{"formula": "a-In–Ga–Zn–O with cation ratio In:Ga:Zn = 3:1:2", "case": "O atom (bonded to 4 In; 3.11 Å from the defect) at an O vacancy with one H 2.8 Å away (charge -1; as H on metal; the missing O was bonded to 2 In, 1 Ga and 1 Zn; the metals nearest to the vacant site are In at 1.5 Å, In at 2.1 Å, Zn at 2.2 Å, Ga at 2.2 Å and Ga at 3.4 Å)", "xc": "r²SCAN", "remark": "such values missed their lab check; a learned potential made the glass; metals trap two of the electrons, and in HSE06 such forms are almost never as stable as charge +1", "¹⁷O quadrupole coupling constant (C_Q) [MHz]": 1.86, "EFG tensor asymmetry": 0.87}
{"formula": "Pt", "sg": "No. 225", "case": "(7 -1 1) free surface, stepped surface with (100) terraces, unreconstructed", "xc": "GGA-PBEsol", "remark": "not checked against measurements", "specific surface energy [J m-2]": 2.22}
{"formula": "a-Ga-Zn-O (cation ratio Ga:Zn = 1:2)", "case": "O atom (bonded to 1 Ga and 2 Zn; 2.78 Å from the defect) at an O vacancy (charge 0; the missing O was bonded to 1 Ga and 3 Zn; nearest metals Zn at 1.4 Å, Ga at 1.7 Å, Zn at 1.9 Å, Zn at 2.4 Å and Zn at 3.4 Å)", "xc": "r²SCAN", "remark": "such values missed their lab check; a learned potential made the glass", "¹⁷O quadrupole coupling constant (C_Q) [MHz]": 4.76, "EFG tensor asymmetry": 0.77}
{"formula": "C", "sg": "Fd-3m", "case": "S on C's site, charge +1, spin 1/2, about C3v symmetry, nucleus: C with 4 C at 1.54 to 1.56 Å, 2.94 Å from the atom with the most spin, mean of 3 alike", "xc": "DD-PBE0 on HSE06 geometries", "isotropic HFCC for ¹³C [MHz]": 28.6, "anisotropic ¹³C HFC A_aniso (A∥ = A_iso + 2A_aniso) [MHz]": 0.89, "Voronoi spin population of the atom [electrons]": 0.007}
{"formula": "the reaction Rh(CH2CHCHCH2)(Cp)* → Rh(Cp)* + CH2CHCHCH2* on Rh(211) precovered with 11.2 H per nm²", "case": "1.78 nm² cell", "xc": "rev-vdW-DF2", "remark": "this method missed its lab check on clean surfaces' barriers", "forward barrier E_a,fwd, referenced to the adsorbed reactant [eV]": 0.10, "transition-state level on the energy profile, with the gas-phase reactant as zero [eV]": -2.74}
{"formula": "gas-phase silylation reaction WOF4 + SiHCl3 → WO(SiCl3)F3 + HF", "xc": "CCSD(T)//ωB97X-D3(BJ) (ωB97X-V for some structures)", "remark": "not checked against measurements; its basis overbinds saddles with such heavy atoms, so the barrier is probably too low", "activation enthalpy at 298 K relative to the separated reactants on the singlet surface [kJ/mol]": 207.7}
{"formula": "ZnGaInO4", "sg": "No. 10", "case": "Li atom occupying a Zn lattice site paired with interstitial F (Li_Zn–F_i), Ga and Zn ordered in rows, charge +1, spin 3/2, about C1 symmetry, nucleus: Li with 1 F at 1.87 Å and 3 O at 1.94 to 2.22 Å, part of the defect, 2.41 Å from the atom with the most spin", "xc": "r2SCAN on HSE06 geometries", "contact hyperfine coupling to the lithium-7 nucleus [MHz]": -0.47, "axial component b of the ⁷Li hyperfine tensor (A∥ = A_iso + 2b) [MHz]": 0.61, "⁷Li quadrupolar coupling constant C_Q [MHz]": -0.26, "Voronoi spin population of the atom [electrons]": 0.002}
{"formula": "near-interface Si vacancy in Al2O3/Si(001)", "case": "on the Si side, 4.6 Å from interface 1 (Al2O3 on the top (001) face of Si), site with 4 Si nearest neighbors", "xc": "HSE", "remark": "one site in one model; shallow levels aren't counted; the defect moves or rebonds away from this site; a nearby site is lower; a lower state of another sort isn't counted; includes a wider rearrangement of the stack", "equilibrium trap charge state with E_F at E_v of Si [e]": 0.00, "stable charge q with the Fermi energy at the bottom of the Si conduction band [e]": -2}
{"formula": "a-Si3N4 surface (4.3 NH2 nm⁻², 4.3 NH nm⁻²)", "case": "band of the symmetric C-H stretch of CH3 bonded to Si (3 modes per cell) at the reacting site after the step N-H* + SiMe3(NMe2) → N-SiMe3* + HNMe2, slab model with a cell area of 1.2 nm²", "xc": "rev-vdW-DF2", "remark": "not checked against measurements; one small patch, and a learned potential made the glass; the product may have lower forms", "I_IR per cell (E ⊥ surface) [km/mol]": 4.8}
{"formula": "amorphous HfO2 between W(110) electrodes with 6.2 more O per nm²", "case": "Hf atom (bonded to 6 O at 2.05 to 2.42 Å and 1 N at 2.10 Å; bonded to the added N; 3.0 Å into the amorphous HfO2 from the electrode's outer plane) at N on O's site (1.3 Å outside the electrode's outer plane) in a stack", "xc": "PBEsol ΔSCF on r2SCAN geometries", "remark": "atoms' shifts narrowly missed their lab check; one small model of the interface; the stack has a lower, rebuilt form; without the defect, a final state screened by an electron from the metal, up to 1 eV under the poorly screened one; a final state screened by an electron from the metal, up to 1 eV under the poorly screened one; the frozen core made Hf's shifts 21% too large in test molecules", "XPS binding-energy shift of Hf 4f from the same atom's defect-free value [eV]": -0.29, "Hf 4f binding-energy shift excluding final-state screening, vs. the same atom with no defect [eV]": -0.13, "final-state (screening) contribution to the Hf 4f binding energy shift relative to the same atom in the defect-free structure [eV]": -0.16}
{"formula": "Zr in place of one Mo atom 0.7 Å below the stepped Mo(321) surface", "xc": "rev-vdW-DF2", "z(Zr) − z(top atoms of clean surface) [angstrom]": -0.40, "distance of Zr from the ideal lattice position [angstrom]": 0.35, "nearest Zr–Mo separation [angstrom]": 2.78, "Bader charge on Zr [e]": 0.98, "maximum relaxation distance of any host atom [angstrom]": 0.14}
{"formula": "ZnMgO2", "sg": "No. 26", "case": "Co atom occupying a Zn lattice site (CoZn), ordered alloy, under the most favorable growth conditions for the defect, Δμ_Co = 0 eV and Δμ_Zn = -0.85 eV relative to the elemental phases", "xc": "r2SCAN with HSE06 band edges", "remark": "the host itself is unstable; the chemical potentials are unsure; not checked against measurements", "formation energy E_f of the defect with charge +2 for a Fermi level at the top of the valence band [eV]": -1.94, "formation energy E_f of the defect with charge +1 for a Fermi level at the top of the valence band [eV]": -1.60, "formation energy E_f of the defect with charge 0 for a Fermi level at the top of the valence band [eV]": 0.26, "formation energy with the Fermi level at midgap [eV]": 0.26}